Computed values

compound; case; method; remark; average F–Sn ICOHP of added F bonded to 1 Sn [eV]; ⟨ICOBI⟩(F–Sn), added F, CN_Sn = 1
surface formed by adsorbing HF on bare rutile SnO2(110) at an areal density of 1.6 nm⁻²; 1.29 nm² cell; r2SCAN+rVV10; "from a provisional projection; sensitive to the slab's thickness"; -5.38; 0.51